First-principles data

Compound & Symmetry & Functional & Largest spin moment on one atom [μB] & experiment \\
\hline
Ni2GeO4 & Fd-3m & MS-B86bl & 1.652 & ordered moment 2.2 μB (spinel, for Ni, neutron diffraction) \\